Relaxed structures from a DFT study of an O vacancy near the interface of Al2O3 on Al0.25Ga0.75N(0001)

They can include metastable forms and reference structures, such as a clean host or a free molecule. Learned potentials proposed many of the starting structures, and made any amorphous part.

A reaction's end (Al71Ga56H6N75O78), relaxed in r2SCAN:
286
Lattice="11.4785 0 0 -0.4415 11.47 0 -0.3357 -0.4538 23.5157" pbc="T T T"
N 3.484 0.87 0.017
N 5.57 3.17 0.038
N 2.521 3.987 0.106
N 10.933 4.789 0.133
N 7.831 5.49 0.066
N 0.79 10.077 0.063
N 0.345 1.674 0.197
N 8.711 2.392 0.151
N 4.701 6.278 0.217
N 6.907 8.585 0.186
N 6.526 0.155 0.316
N 1.725 7.069 0.281
N 10.025 7.838 0.333
N 3.936 9.316 0.265
N 9.103 10.915 0.324
Al 5.165 1.45 0.726
Ga 2.173 2.17 0.717
Ga 7.338 3.714 0.689
Ga 10.463 2.996 0.754
Ga 4.309 4.449 0.767
Ga 1.214 5.239 0.803
Ga 9.554 5.995 0.819
Ga 6.53 6.756 0.786
Ga 2.553 10.612 0.764
Ga 10.945 11.33 0.804
Al 8.273 0.712 0.879
Al 3.475 7.561 0.854
Ga 0.343 8.34 0.855
Ga 8.652 9.088 0.901
Al 5.654 9.828 0.864
N 5.162 1.385 2.671
N 2.144 2.16 2.695
N 10.505 2.961 2.706
N 7.388 3.72 2.689
N 4.305 4.48 2.727
N 6.513 6.791 2.74
N 3.387 7.55 2.739
N 5.65 9.885 2.749
N 2.541 10.66 2.724
N 10.939 11.363 2.748
N 8.23 0.676 2.758
N 1.231 5.294 2.757
N 9.6 6.006 2.77
N 0.384 8.296 2.795
N 8.713 9.085 2.817
Al 6.493 0.177 3.34
Al 3.434 0.925 3.334
Ga 5.629 3.185 3.321
Ga 2.539 3.966 3.344
Ga 3.859 9.355 3.349
Ga 0.357 1.69 3.351
Ga 8.725 2.469 3.354
Ga 10.941 4.739 3.379
Ga 7.821 5.494 3.363
Ga 4.743 6.273 3.354
Al 1.673 7.035 3.377
Ga 10.058 7.8 3.383
Ga 6.941 8.572 3.408
Ga 0.798 10.107 3.396
Ga 9.153 10.886 3.392
N 6.515 0.173 5.24
N 3.4 0.89 5.252
N 0.308 1.717 5.311
N 8.779 2.471 5.313
N 5.641 3.208 5.28
N 2.539 3.97 5.297
N 10.924 4.7 5.34
N 7.806 5.537 5.317
N 4.791 6.307 5.312
N 1.661 7.027 5.274
N 10.029 7.831 5.334
N 3.834 9.379 5.3
N 0.821 10.119 5.341
N 9.166 10.832 5.345
N 6.984 8.554 5.358
Ga 8.279 0.676 5.923
Ga 5.171 1.423 5.901
Ga 2.095 2.186 5.943
Al 10.5 2.953 5.946
Ga 7.411 3.726 5.92
Ga 4.316 4.499 5.892
Ga 9.603 6.018 5.922
Al 6.526 6.799 5.913
Ga 3.425 7.573 5.917
Ga 0.343 8.318 5.934
Al 8.73 9.079 5.929
Ga 5.628 9.862 5.913
Al 2.547 10.625 5.922
Ga 11.385 -0.087 5.956
Ga 1.219 5.247 5.952
N 4.271 4.49 7.834
N 6.535 6.802 7.801
N 8.753 9.09 7.824
N 2.569 10.601 7.821
N -0.057 -0.053 7.914
N 8.284 0.705 7.88
N 5.161 1.441 7.852
N 2.06 2.225 7.921
N 10.499 2.903 7.858
N 7.441 3.695 7.875
N 1.254 5.221 7.928
N 9.62 6.006 7.866
N 3.435 7.616 7.87
N 0.349 8.308 7.882
N 5.586 9.87 7.86
Ga 5.63 3.231 8.441
Ga 4.761 6.292 8.419
Ga 6.962 8.614 8.442
Ga 6.503 0.186 8.499
Ga 3.396 0.917 8.506
Al 0.332 1.689 8.535
Al 8.752 2.444 8.466
Al 2.575 3.966 8.483
Ga 10.912 4.717 8.511
Ga 7.843 5.519 8.472
Ga 1.682 7.048 8.509
Ga 10.06 7.788 8.505
Al 3.858 9.373 8.468
Ga 0.808 10.089 8.525
Ga 9.192 10.881 8.487
N 4.776 6.272 10.341
N 8.786 2.464 10.354
N 5.609 3.265 10.379
N 2.66 3.979 10.396
N 7.821 5.533 10.422
N 6.939 8.696 10.377
N 3.86 9.41 10.364
N 9.211 10.882 10.427
N 6.465 0.199 10.46
N 3.371 0.886 10.476
N 0.309 1.69 10.482
N 10.889 4.699 10.488
N 1.703 7.029 10.483
N 10.069 7.756 10.453
N 0.849 10.042 10.486
Ga 7.412 3.711 10.918
Ga 1.247 5.204 10.908
Ga 5.13 1.504 11.023
Al 4.391 4.556 10.994
Ga 6.512 6.863 10.964
Ga 3.505 7.595 10.976
Ga 8.753 9.108 10.988
Al 5.595 9.906 10.998
Ga -0.064 -0.173 11.145
Ga 8.284 0.677 11.065
Ga 2.09 2.226 11.061
Al 10.469 2.933 11.051
Ga 0.347 8.256 11.146
Al 2.55 10.592 11.096
Ga 9.55 6.009 11.179
H 8.316 0.66 12.598
O 1.206 5.012 12.745
O 6.62 7.342 12.731
O 5.324 9.908 12.738
O 4.755 2 12.843
O 7.348 3.363 12.752
O 4.758 4.748 12.762
O 3.905 7.476 12.777
O 9.084 8.965 12.808
O 10.431 2.995 12.88
O -0.274 10.785 12.943
O 2.57 10.761 12.888
O 1.887 2.414 12.99
O 9.024 6.11 13.015
O 0.265 7.891 13.05
Al 5.704 3.365 13.628
Al 8.182 7.655 13.556
Al 8.779 2.873 13.749
Al 0.546 3.579 13.682
Al 5.349 8.302 13.704
Al 4.046 6.042 13.801
Al 0.888 6.404 13.816
Al 4.134 10.715 13.85
Al 10.571 9.238 13.926
Al 3.34 2.133 13.979
Al 1.552 -0.268 14.125
O 8.693 1.304 14.614
O -0.324 5.38 14.617
O 2.48 6.183 14.678
O 6.993 8.581 14.745
O 5.559 0.369 14.822
Al 9.373 5.717 14.802
O 4.169 3.475 14.854
O 5.153 6.772 14.931
O 4.236 9.268 14.875
O 3.114 0.631 14.96
O 0.445 0.866 15.03
O 9.615 7.615 14.981
O 6.7 2.915 15.091
O 9.037 3.976 15.051
O 0.598 9.73 15.055
O 9.455 10.238 15.084
Al 10.175 0.486 15.239
Al 7.053 1.086 15.435
O 0.916 3.399 15.416
O 7.567 5.874 15.585
Al 8.012 9.577 15.841
Al 6.553 7.277 16.021
Al 7.514 4.148 16.18
H 2.297 8.709 16.274
Al 4.529 0.683 16.357
Al -0.036 4.816 16.361
O 7.285 11.037 16.42
Al 2.513 6.183 16.455
Al 0.574 1.968 16.553
Al 4.401 3.723 16.603
Al 3.968 8.961 16.567
Al 0.872 9.305 16.727
O 10.328 1.325 16.765
O 9.832 5.725 16.838
O 0.856 6.264 16.823
Al 9.658 7.504 16.889
O 6.15 1.338 17.035
O 8.021 8.205 16.977
O 3.81 2.154 17.138
O 5.943 4.378 17.228
H 3.363 7.325 17.158
O 5.432 8.073 17.224
O 3.216 4.836 17.335
O 10.756 8.843 17.304
O 3.952 10.617 17.308
O -0.146 3.453 17.566
O 8.52 3.732 17.657
Al 7.162 0.299 17.942
O 1.504 1.285 17.981
Al 9.618 2.399 17.951
O 1.547 9.766 18.354
O 8.49 1.125 18.646
Al 9.084 5.267 18.557
Al 3.246 2.192 18.81
O 9.725 7.146 18.881
Al 5.062 7.577 18.889
Al 5.881 4.541 19.044
Al 10.239 9.184 19.008
Al 1.511 -0.109 19.114
O 5.891 10.726 19.103
O 4.638 5.911 19.243
O 3.716 8.709 19.219
O 8.656 10.03 19.226
Al 4.08 10.548 19.207
O -0.645 10.905 19.199
O 2.09 3.521 19.311
Al 2.935 5.158 19.257
Al 0.261 3.371 19.367
O 1.673 6.515 19.372
O 3.38 0.492 19.482
O 10.56 2.06 19.473
O 4.766 3.186 19.518
O 10.629 4.853 19.503
Al 1.931 8.327 19.536
Al 9.837 0.39 19.564
O 7.522 5.127 19.565
Al -0.191 6.568 19.723
Al 7.079 9.6 19.725
O 6.459 8.008 19.814
O 0.116 8.416 19.966
O 1.575 -0.368 21.028
O 6.699 1.987 21.21
O 0.509 3.525 21.248
O 3.049 5.02 21.176
O 3.976 10.496 21.19
O 9.28 0.526 21.291
O 3.406 2.176 21.437
Al 5.209 2.84 21.412
O 5.778 4.672 21.408
O 2.042 8.56 21.351
O 8.915 3.762 21.474
Al 7.573 5.042 21.505
O 10.798 6.282 21.479
O 7.211 9.669 21.499
Al 3.179 0.351 21.552
O 7.998 6.837 21.603
O 4.8 7.537 21.605
O 10 9.185 21.611
Al 0.464 9.498 21.632
Al 2.224 3.53 21.725
Al 10.566 4.462 21.745
Al 8.315 2.031 21.771
Al 6.6 7.983 21.752
Al 4.456 5.798 21.873
Al 3.658 8.9 21.92
Al 9.604 7.453 22.024
Al 8.726 10.389 22.02
H 0 1.2 22.69
H 6.22 -0.322 22.806
H 1.358 6.64 22.776

A reaction's end (Al71Ga56H6N75O78), relaxed in r2SCAN:
286
Lattice="11.4785 0 0 -0.4415 11.47 0 -0.3357 -0.4538 23.5157" pbc="T T T"
N 3.493 0.903 0.031
N 5.592 3.186 0.049
N 2.54 4.007 0.13
N 10.964 4.799 0.097
N 7.858 5.499 0.076
N 0.816 10.106 0.067
N 0.365 1.69 0.206
N 8.735 2.399 0.161
N 4.719 6.296 0.207
N 6.929 8.594 0.198
N 6.543 0.17 0.323
N 1.744 7.09 0.276
N 10.055 7.849 0.319
N 3.95 9.339 0.252
N 9.129 10.929 0.345
Al 5.182 1.467 0.734
Ga 2.186 2.191 0.737
Ga 10.487 3.017 0.748
Ga 7.363 3.725 0.695
Ga 4.332 4.473 0.77
Ga 1.227 5.263 0.799
Ga 9.589 6.005 0.801
Ga 6.547 6.765 0.784
Al 3.495 7.582 0.843
Ga 0.365 8.365 0.848
Ga 2.574 10.633 0.765
Ga 10.971 11.346 0.816
Al 8.291 0.722 0.889
Ga 8.678 9.092 0.899
Al 5.669 9.84 0.859
N 5.174 1.398 2.681
N 2.156 2.175 2.712
N 10.52 2.975 2.708
N 7.402 3.73 2.696
N 4.319 4.495 2.733
N 6.526 6.802 2.743
N 3.401 7.567 2.735
N 5.662 9.898 2.75
N 2.556 10.676 2.73
N 8.242 0.687 2.769
N 1.243 5.311 2.758
N 9.618 6.019 2.762
N 0.398 8.315 2.793
N 8.729 9.094 2.82
N 10.954 11.378 2.761
Al 6.503 0.187 3.346
Al 3.447 0.938 3.344
Ga 5.641 3.198 3.325
Ga 2.55 3.983 3.345
Ga 0.368 1.705 3.36
Ga 8.74 2.479 3.357
Ga 10.955 4.753 3.378
Ga 7.838 5.508 3.357
Ga 4.754 6.289 3.353
Al 1.685 7.052 3.373
Ga 10.074 7.811 3.381
Ga 6.953 8.585 3.405
Ga 3.872 9.371 3.351
Ga 0.814 10.12 3.402
Ga 9.167 10.895 3.394
N 6.519 0.181 5.251
N 3.409 0.899 5.265
N 0.316 1.725 5.322
N 8.787 2.478 5.321
N 5.645 3.215 5.288
N 2.545 3.98 5.302
N 10.93 4.71 5.341
N 7.814 5.549 5.314
N 4.795 6.32 5.314
N 1.665 7.042 5.273
N 10.036 7.843 5.335
N 3.841 9.394 5.307
N 6.986 8.568 5.361
N 0.829 10.131 5.352
N 9.172 10.842 5.351
Ga 8.283 0.682 5.928
Ga 5.177 1.431 5.913
Ga 2.103 2.194 5.949
Al 10.509 2.963 5.947
Ga 7.417 3.738 5.915
Ga 4.321 4.511 5.891
Ga 1.225 5.261 5.948
Ga 9.61 6.029 5.918
Al 6.53 6.811 5.907
Ga 3.428 7.588 5.914
Ga 0.348 8.33 5.94
Al 8.733 9.087 5.929
Ga 5.631 9.872 5.928
Al 2.554 10.636 5.936
Ga 11.389 -0.081 5.963
N 4.271 4.5 7.836
N 6.532 6.812 7.797
N 8.746 9.097 7.825
N 2.569 10.611 7.844
N -0.062 -0.053 7.927
N 8.279 0.707 7.893
N 5.16 1.444 7.872
N 2.065 2.226 7.932
N 10.505 2.91 7.86
N 7.44 3.703 7.872
N 1.255 5.232 7.924
N 9.622 6.014 7.863
N 3.428 7.634 7.866
N 0.347 8.32 7.892
N 5.579 9.88 7.886
Ga 5.629 3.239 8.438
Ga 4.751 6.313 8.406
Ga 6.959 8.618 8.448
Ga 6.5 0.194 8.526
Ga 3.398 0.922 8.535
Al 0.335 1.688 8.536
Al 8.754 2.452 8.45
Al 2.571 3.974 8.475
Ga 10.916 4.727 8.504
Ga 7.842 5.53 8.459
Ga 1.683 7.059 8.511
Ga 10.053 7.798 8.506
Al 3.849 9.376 8.496
Ga 0.809 10.097 8.543
Ga 9.186 10.878 8.496
N 8.788 2.473 10.334
N 4.752 6.299 10.321
N 5.605 3.277 10.38
N 2.649 3.985 10.383
N 7.814 5.541 10.408
N 6.927 8.691 10.385
N 3.838 9.407 10.404
N 9.19 10.87 10.444
N 6.456 0.207 10.512
N 3.371 0.888 10.528
N 0.306 1.677 10.482
N 10.89 4.704 10.484
N 1.692 7.039 10.481
N 10.048 7.765 10.451
N 0.848 10.05 10.516
Ga 7.417 3.72 10.887
Ga 1.246 5.216 10.904
Ga 6.489 6.854 10.948
Al 10.475 2.933 11.017
Al 4.374 4.583 10.954
Ga 3.484 7.583 11.04
Ga 8.728 9.094 11.024
Al 5.586 9.89 11.011
Ga 8.289 0.694 11.053
Ga 5.119 1.536 11.069
Ga 2.08 2.24 11.072
Ga 0.326 8.254 11.141
Al 2.543 10.595 11.149
Ga -0.088 -0.188 11.155
Ga 9.545 6.011 11.168
H 8.411 0.782 12.587
O 7.365 3.357 12.73
O 4.75 4.82 12.687
O 1.236 5.037 12.744
O 6.553 7.273 12.726
O 5.301 9.825 12.745
O 10.442 2.974 12.847
O 4.728 2.119 12.901
O 3.799 7.398 12.862
O 8.988 8.895 12.85
O -0.368 10.69 12.949
O 1.866 2.477 12.974
O 9.015 6.055 13
O 0.179 7.839 13.009
O 2.554 10.756 12.998
Al 5.702 3.527 13.527
Al 8.1 7.545 13.567
Al 8.82 2.828 13.671
Al 0.527 3.615 13.666
Al 5.274 8.163 13.738
Al 0.838 6.407 13.812
Al 4.19 10.688 13.85
Al 3.881 5.892 13.93
Al 3.289 2.324 14.025
Al 10.484 9.085 13.986
Al 1.007 11.031 14.106
O 8.619 1.275 14.647
O -0.34 5.303 14.593
O 5.596 0.37 14.801
O 4.002 3.857 14.807
Al 9.354 5.646 14.79
O 2.316 6.25 14.788
O 6.942 8.426 14.797
O 0.444 0.743 15.003
O 9.022 3.871 15.026
O 5.083 6.658 14.953
O 9.632 7.576 14.985
O 4.371 9.316 14.971
O 0.538 9.551 15.04
O 3.185 0.914 15.085
O 6.53 3.063 15.054
Al 10.157 0.41 15.212
O 9.317 10.193 15.163
Al 6.953 1.339 15.275
O 0.876 3.308 15.384
O 7.544 5.793 15.376
Al 8.008 9.325 15.924
H 2.585 9.841 15.873
Al 6.495 7.061 16.039
Al 7.515 4.157 16.171
Al 4.545 0.929 16.349
Al -0.1 4.665 16.337
H 2.394 10.431 16.293
Al 0.583 1.876 16.508
Al 5.12 9.609 16.52
Al 4.314 4.104 16.571
Al 2.195 6.614 16.577
O 10.328 1.255 16.71
Al 1.03 8.996 16.718
O 6.797 10.397 16.657
O 9.71 5.586 16.756
O 6.343 1.399 16.931
Al 9.728 7.365 16.956
O 8.024 7.923 16.999
O 3.961 2.448 17.149
O 0.653 6.015 17.071
O 5.948 4.603 17.216
O 5.403 7.993 17.229
O 3.229 5.287 17.337
O 10.775 8.781 17.279
O 4.202 10.879 17.379
O -0.213 3.337 17.538
O 8.462 3.647 17.664
Al 7.112 0.229 17.923
O 1.576 1.307 17.909
Al 9.617 2.337 17.901
O 1.6 9.819 18.332
O 8.533 0.977 18.516
Al 9.098 5.192 18.567
Al 3.347 2.297 18.817
O 9.76 6.99 18.826
Al 5.056 7.623 18.93
Al 10.338 9.263 18.93
Al 1.565 -0.069 19.06
Al 5.908 4.601 19.07
O -0.602 10.961 19.142
O 2.126 3.593 19.192
Al 2.924 5.254 19.24
O 8.719 9.975 19.231
O 5.932 10.781 19.243
Al 0.289 3.321 19.322
O 4.665 5.956 19.343
O 3.764 8.786 19.299
Al 4.114 10.62 19.295
O 1.708 6.574 19.424
O 3.415 0.576 19.467
O 10.525 2.041 19.461
O 4.843 3.217 19.543
O 10.66 4.776 19.525
Al 1.95 8.389 19.479
Al 9.851 0.369 19.555
O 7.555 5.108 19.588
Al -0.15 6.543 19.656
O 6.482 8.04 19.822
Al 7.136 9.617 19.77
O 0.109 8.428 19.914
O 1.586 -0.32 21.007
O 6.726 1.992 21.226
O 0.563 3.473 21.215
O 3.053 5.031 21.179
O 3.972 10.567 21.228
O 9.285 0.517 21.277
O 2.039 8.612 21.326
O 3.431 2.22 21.438
Al 5.248 2.867 21.433
O 5.809 4.692 21.438
O 10.832 6.281 21.436
O 8.94 3.757 21.482
Al 7.607 5.048 21.524
O 7.267 9.663 21.534
Al 3.17 0.404 21.573
O 8.031 6.846 21.605
O 4.822 7.571 21.622
O 10.053 9.205 21.64
Al 0.483 9.534 21.62
Al 10.61 4.452 21.671
Al 8.342 2.035 21.781
Al 2.249 3.555 21.762
Al 4.472 5.823 21.846
Al 6.627 7.988 21.765
Al 3.66 8.932 21.893
Al 9.652 7.458 22.001
Al 8.774 10.394 22.045
H 0.033 1.216 22.7
H 6.236 -0.297 22.813
H 1.37 6.658 22.77

A reaction's end (Al71Ga56H6N75O78), relaxed in r2SCAN:
286
Lattice="11.4785 0 0 -0.4415 11.47 0 -0.3357 -0.4538 23.5157" pbc="T T T"
N 3.48 0.896 0.038
N 5.589 3.176 0.046
N 2.536 3.991 0.117
N 10.957 4.792 0.121
N 7.856 5.494 0.075
N 0.8 10.094 0.059
N 0.356 1.682 0.205
N 8.735 2.392 0.16
N 4.715 6.279 0.218
N 6.921 8.587 0.185
N 3.946 9.334 0.242
N 6.538 0.164 0.32
N 1.74 7.081 0.276
N 10.041 7.843 0.328
N 9.115 10.917 0.321
Al 5.176 1.455 0.732
Ga 2.176 2.184 0.739
Ga 7.362 3.719 0.694
Ga 10.482 3.007 0.758
Ga 4.324 4.46 0.772
Ga 1.231 5.254 0.799
Ga 9.581 6 0.815
Ga 6.544 6.761 0.783
Al 3.494 7.579 0.837
Ga 0.358 8.355 0.846
Ga 2.567 10.618 0.757
Ga 10.956 11.336 0.803
Al 8.287 0.714 0.881
Ga 8.662 9.089 0.897
Al 5.663 9.832 0.851
N 5.175 1.396 2.678
N 2.154 2.173 2.713
N 10.52 2.973 2.713
N 7.403 3.728 2.694
N 4.319 4.489 2.734
N 6.528 6.8 2.743
N 3.403 7.564 2.732
N 5.663 9.895 2.745
N 2.555 10.672 2.725
N 8.244 0.684 2.762
N 1.247 5.308 2.758
N 9.618 6.016 2.77
N 0.398 8.31 2.791
N 8.727 9.093 2.817
N 10.95 11.374 2.751
Al 6.506 0.185 3.34
Al 3.446 0.934 3.339
Ga 5.643 3.195 3.324
Ga 2.552 3.981 3.348
Ga 4.756 6.287 3.35
Ga 3.873 9.368 3.346
Ga 0.367 1.7 3.358
Ga 8.74 2.476 3.356
Ga 10.958 4.752 3.38
Ga 7.838 5.506 3.361
Al 1.688 7.05 3.371
Ga 10.074 7.811 3.381
Ga 6.954 8.583 3.404
Ga 0.812 10.118 3.395
Ga 9.167 10.893 3.392
N 6.528 0.185 5.245
N 3.414 0.903 5.26
N 0.321 1.728 5.319
N 8.792 2.483 5.319
N 5.652 3.22 5.286
N 2.552 3.985 5.304
N 10.938 4.714 5.343
N 7.821 5.552 5.318
N 4.803 6.322 5.313
N 1.674 7.044 5.273
N 10.044 7.845 5.335
N 3.849 9.395 5.303
N 0.835 10.133 5.346
N 9.179 10.845 5.349
N 6.996 8.57 5.361
Ga 8.292 0.687 5.925
Ga 5.185 1.436 5.906
Ga 2.108 2.199 5.945
Al 10.515 2.967 5.946
Ga 7.424 3.741 5.917
Ga 4.328 4.516 5.892
Ga 9.618 6.033 5.922
Al 6.539 6.813 5.909
Ga 3.438 7.59 5.916
Ga 0.357 8.333 5.938
Al 8.744 9.09 5.929
Ga 5.641 9.875 5.92
Al 2.561 10.639 5.927
Ga -0.081 -0.077 5.959
Ga 1.232 5.266 5.951
N 4.282 4.511 7.838
N 6.547 6.818 7.801
N 8.768 9.103 7.828
N 2.583 10.618 7.832
N -0.046 -0.043 7.921
N 8.297 0.718 7.889
N 5.174 1.456 7.863
N 2.073 2.24 7.927
N 10.514 2.92 7.859
N 7.45 3.711 7.874
N 1.267 5.243 7.929
N 9.637 6.023 7.87
N 3.445 7.639 7.873
N 0.363 8.325 7.891
N 5.599 9.889 7.876
Ga 5.638 3.25 8.44
Ga 4.77 6.317 8.416
Ga 6.979 8.627 8.442
Ga 6.516 0.206 8.512
Ga 3.408 0.934 8.515
Al 0.344 1.7 8.533
Al 8.765 2.464 8.456
Al 2.582 3.986 8.479
Ga 10.931 4.734 8.511
Ga 7.858 5.535 8.464
Ga 1.696 7.067 8.519
Ga 10.076 7.804 8.515
Al 3.869 9.389 8.482
Ga 0.823 10.104 8.536
Ga 9.204 10.89 8.492
N 8.799 2.491 10.34
N 4.783 6.306 10.338
N 5.612 3.294 10.382
N 2.661 4.002 10.389
N 7.839 5.549 10.416
N 6.959 8.707 10.379
N 3.872 9.43 10.388
N 9.218 10.889 10.439
N 6.48 0.226 10.492
N 3.381 0.907 10.494
N 0.315 1.696 10.479
N 10.912 4.713 10.492
N 1.718 7.053 10.496
N 10.085 7.772 10.467
N 0.868 10.06 10.503
Ga 7.42 3.731 10.903
Ga 1.262 5.23 10.926
Ga 8.309 0.709 11.05
Ga 5.132 1.54 11.044
Al 10.484 2.947 11.037
Al 4.383 4.591 10.974
Ga 6.526 6.872 10.952
Ga 3.516 7.613 11.012
Ga 8.765 9.114 11.014
Al 5.62 9.914 10.991
Ga 2.091 2.251 11.057
Al 2.564 10.617 11.119
Ga -0.056 -0.166 11.152
Ga 9.57 6.015 11.176
Ga 0.361 8.273 11.17
H 8.43 0.781 12.584
O 7.333 3.372 12.739
O 4.714 4.813 12.735
O 6.644 7.308 12.725
O 5.379 9.869 12.734
O 1.248 5.056 12.767
O 3.885 7.484 12.831
O 9.078 8.95 12.84
O 4.728 2.076 12.866
O 10.428 2.999 12.865
O -0.278 10.753 12.945
O 2.606 10.794 12.937
O 1.864 2.461 12.966
O 9.067 6.076 13.018
O 0.275 7.904 13.076
Al 5.657 3.486 13.577
Al 8.207 7.598 13.565
Al 8.781 2.848 13.693
Al 0.535 3.62 13.693
Al 5.378 8.227 13.718
Al 4.192 10.667 13.808
Al 3.96 6.026 13.873
Al 0.897 6.425 13.861
Al 3.291 2.236 13.994
Al 10.574 9.219 13.959
Al 1.532 -0.226 14.14
O 8.562 1.277 14.649
O -0.299 5.335 14.624
O 5.479 0.406 14.818
O 4.095 3.615 14.843
Al 9.394 5.651 14.812
O 2.433 6.238 14.79
O 7.016 8.471 14.777
O 0.358 0.911 14.913
O 5.16 6.702 14.937
O 4.398 9.317 14.934
O 3.02 0.796 15.038
O 9.038 3.892 15.037
O 9.67 7.603 14.988
O 6.587 3.043 15.058
O 0.601 9.795 15.087
Al 10.126 0.488 15.193
O 9.367 10.247 15.151
Al 6.898 1.309 15.312
O 0.946 3.377 15.411
O 7.595 5.807 15.474
Al 8.05 9.392 15.916
Al 6.567 7.128 16.03
Al 7.522 4.145 16.185
H 2.072 8.207 16.211
Al 4.421 0.815 16.358
Al 0.009 4.756 16.381
Al 0.566 1.924 16.495
Al 5.122 9.625 16.484
Al 4.34 3.9 16.593
Al 2.431 6.491 16.609
O 6.801 10.465 16.593
O 10.302 1.316 16.7
Al 0.918 9.194 16.702
O 9.805 5.622 16.798
Al 9.754 7.398 16.922
O 6.268 1.369 16.957
O 0.768 6.201 16.973
O 8.074 7.995 16.994
O 3.894 2.293 17.203
O 5.941 4.486 17.226
O 5.5 8.056 17.208
O 3.176 4.986 17.336
O 10.766 8.815 17.282
O 4.097 10.779 17.348
O -0.154 3.39 17.557
O 8.494 3.681 17.669
H 3.272 7.347 17.724
O 1.486 1.186 17.836
Al 7.121 0.245 17.925
Al 9.625 2.361 17.917
O 1.614 9.736 18.288
O 8.533 0.998 18.52
Al 9.11 5.218 18.568
Al 4.935 7.591 18.834
Al 3.411 2.264 18.916
O 9.777 7.063 18.85
Al 1.54 -0.122 19.028
Al 10.275 9.172 18.977
Al 5.914 4.584 19.065
Al 2.923 5.195 19.237
O 8.671 9.96 19.199
O 5.91 10.765 19.196
O -0.623 10.882 19.168
O 2.13 3.503 19.279
O 4.651 5.904 19.307
Al 4.105 10.605 19.309
Al 0.285 3.318 19.351
O 3.764 8.812 19.432
Al 9.85 0.344 19.539
O 3.382 0.528 19.452
O 10.542 2.023 19.453
O 10.657 4.798 19.519
O 1.673 6.504 19.466
Al 1.968 8.329 19.517
O 4.878 3.181 19.561
O 7.561 5.112 19.581
Al -0.157 6.541 19.717
Al 7.086 9.558 19.719
O 6.384 8.001 19.785
O 0.132 8.413 19.934
O 1.584 -0.355 20.998
O 6.731 1.968 21.236
O 0.535 3.478 21.238
O 3.066 5 21.18
O 9.281 0.501 21.263
O 3.982 10.588 21.259
O 3.432 2.189 21.417
O 5.812 4.676 21.441
O 2.032 8.579 21.357
Al 5.262 2.848 21.461
O 8.937 3.747 21.482
Al 7.603 5.04 21.52
O 10.802 6.27 21.468
O 7.238 9.634 21.488
Al 3.153 0.379 21.589
O 8.01 6.839 21.591
O 4.806 7.535 21.647
O 10.023 9.181 21.608
Al 0.474 9.51 21.613
Al 2.241 3.53 21.74
Al 10.594 4.446 21.716
Al 6.593 7.965 21.733
Al 8.347 2.018 21.781
Al 4.469 5.797 21.861
Al 3.668 8.923 21.867
Al 9.619 7.45 22.016
Al 8.739 10.372 22.016
H 0.021 1.214 22.698
H 6.221 -0.302 22.808
H 1.372 6.655 22.77
